Compound & Space group & System & Method & Remark & Result \\
\hline
TaRu3Ni3Al5 & P4mm, No. 99 & Ag-on-Ru substitution (next to 8 Al, 1 Ni and 5 Ru), 1 in 12 & PBEsol & - & near-Fermi-level density of states (DOS, window half-width ≈ 0.4 eV) 0.517 states/eV per atom \\
TiPt6Sn & P4/mmm, No. 123 & neutral Pt-on-Sn antisite, 32-atom cell & optPBE-vdW & - & near-Fermi-level density of states (DOS, window half-width ≈ 0.4 eV) 0.595 states/eV per atom \\
Sc3ZrO6 & P21/m & As substituting for O (site 2 of 6), 1 in 24 & PBEsol & - & near-Fermi-level density of states (DOS, window half-width ≈ 0.4 eV) 0.093 states/eV per atom \\
TiWMo2Co12 & P-6m2, No. 187 & vanadium-on-Mo substitution, 1 in 6 & r2SCAN+SOC & - & near-Fermi-level density of states (DOS, window half-width ≈ 0.4 eV) 0.851 states/eV per atom \\
LaCoPbGeSi & Imm2, No. 44 & - & HSE06 & - & near-Fermi-level density of states (DOS, window half-width ≈ 0.4 eV) 0.296 states/eV per atom; E_mix (ref. LaCoGe2Si and LaCoPb2Si, both I4mm) 47.88 meV/atom \\
CrPd5Au6 & Immm & - & r2SCAN & not the ground state & near-Fermi-level density of states (DOS, window half-width ≈ 0.4 eV) 0.624 states/eV per atom; near-EF spin polarization 27.66 %; largest local magnetic moment (spin contribution) 3.805 Bohr magnetons \\
MgPtSn & F-43m & neutral Pt vacancy, 24-atom cell & LAK & - & near-Fermi-level density of states (DOS, window half-width ≈ 0.4 eV) 0.417 states/eV per atom \\
Pd2AuSn & P4/mmm, No. 123 & - & PBEsol & - & near-Fermi-level density of states (DOS, window half-width ≈ 0.4 eV) 0.506 states/eV per atom \\
A15 V3Pt & Pm-3n & - & r2SCAN+SOC & - & near-Fermi-level density of states (DOS, window half-width ≈ 0.4 eV) 1.136 states/eV per atom \\
Mg2Pt5Au & Pbam, No. 55 & neutral missing Pt atom (site 2 of 3), 32-atom cell & LDA & - & near-Fermi-level density of states (DOS, window half-width ≈ 0.4 eV) 0.739 states/eV per atom \\
Ti3Co4Al & P4/mmm, No. 123 & Sn-on-Al substitution, 1 in 4 & PBEsol & - & near-Fermi-level density of states (DOS, window half-width ≈ 0.4 eV) 0.884 states/eV per atom; near-EF spin polarization 16.78 %; net magnetic moment of the simulation cell (spin only) 10.95 Bohr magnetons; largest local magnetic moment (spin contribution) 0.775 Bohr magnetons \\
Sc2Cu2Bi & P4/mbm, No. 127 & - & HSE06 & - & near-Fermi-level density of states (DOS, window half-width ≈ 0.4 eV) 0.351 states/eV per atom \\
Zr2Si & I4/mcm, No. 140 & - & SCAN & - & near-Fermi-level density of states (DOS, window half-width ≈ 0.4 eV) 0.545 states/eV per atom \\
Ca3Au8Si3 & P-1, No. 2 & - & OFR2 & - & near-Fermi-level density of states (DOS, window half-width ≈ 0.4 eV) 0.360 states/eV per atom \\
Cu4PbGeS4Se2 & Cm, No. 8 & - & WC & - & near-Fermi-level density of states (DOS, window half-width ≈ 0.4 eV) 0.338 states/eV per atom \\
ErCoIn5 & P4/mmm, No. 123 & Pd-on-Co substitution, 1 in 4 & PBEsol & doubtful & near-Fermi-level density of states (DOS, window half-width ≈ 0.4 eV) 1.059 states/eV per atom; near-EF spin polarization -65.26 %; net magnetic moment of the simulation cell (spin only) 9.466 Bohr magnetons \\
Sc2SbS & R3m, No. 160 & neutral missing Sc atom (site 2 of 2), 28-atom cell & HSE06 & - & near-Fermi-level density of states (DOS, window half-width ≈ 0.4 eV) 0.434 states/eV per atom \\
Ta2V3Sn & P6_3/mmc, No. 194 & Ga-on-Sn substitution, 25% Ga & HSE06 & - & near-Fermi-level density of states (DOS, window half-width ≈ 0.4 eV) 0.803 states/eV per atom \\
Sr2CoAuN & P4/mmm & - & r2SCAN & - & near-Fermi-level density of states (DOS, window half-width ≈ 0.4 eV) 0.424 states/eV per atom \\
Hf4SSe6Te & P3m1 & I substituting for Se (site 6 of 6), 1 in 24 & SG4 & - & near-Fermi-level density of states (DOS, window half-width ≈ 0.4 eV) 0.219 states/eV per atom \\
TaReSi & P31m & - & PBEsol & - & near-Fermi-level density of states (DOS, window half-width ≈ 0.4 eV) 0.548 states/eV per atom \\
Sc3Zn2Ga & P4/mmm, No. 123 & - & PBEsol & - & near-Fermi-level density of states (DOS, window half-width ≈ 0.4 eV) 0.728 states/eV per atom \\
Nb2VWC3 & R3m, No. 160 & neutral W-on-vanadium antisite, 28-atom cell & HSE06 & - & near-Fermi-level density of states (DOS, window half-width ≈ 0.4 eV) 0.282 states/eV per atom \\
NbB2 & P-3m1 & - & AM05 & - & near-Fermi-level density of states (DOS, window half-width ≈ 0.4 eV) 0.342 states/eV per atom \\